DFT results

monoclinic HfO2 (P2_1/c, monoclinic), F at an interstitial site (F_i), N↑ − N↓ equivalent to 2 μB at q = +1 and 1 μB at q = 0, higher-lying local minimum at q = 0 by HISS (remark: the same atoms are lower as another defect; from an extrapolated curve; such values missed their lab check) => relaxation energy (charge +1, from the geometry of charge 0) 1.56 eV, Huang Rhys factor (charge +1, from the geometry of charge 0) 48